With r2SCAN+rVV10, we obtain for the etch step (*NH)(*O)Si(OH)2 + H2O(g) + H2O(g) → (*NH)Si(OH)3 + *OH + H2O(g) (H2O breaking the Si-O back bond, with a second H2O as the proton's relay; once the site has reacted with 1 H2O) on amorphous Si2N2O with 1.7 NH2, 3.4 OH and 3.4 NH per nm² (at the Si that starts bonded to O at 1.62, O at 1.63, O at 1.66 and N at 1.71 Å, whose 1.66 Å bond breaks, 1.18 nm² cell) (remark: not checked against measurements; one patch of a glass that a learned potential made; one site of one small amorphous model; the surface is metastable, as it has a lower form) a co-adsorption energy of both molecules before reaction (negative if bound) of -1.59 eV and a reaction energy (from the separated reactants to the separated products, at the best site found) of -0.21 eV. Calculations on N on O's site next to Zn on Al's site in alpha-Al2O3 [R-3c] (charge -1, spin 1/2, about C1 symmetry, nucleus: Zn with 5 O at 1.94 to 2.19 Å and 1 N at 2.20 Å, part of the defect, 2.2 Å from the atom with the most spin) with DD-PBE0 on HSE06 geometries (remark: the isotropic part lacks core polarization) yield an isotropic ⁶⁷Zn hyperfine coupling a of 2.59 MHz and an axial ⁶⁷Zn hyperfine coupling b (A∥ = a + 2b) of 5.15 MHz.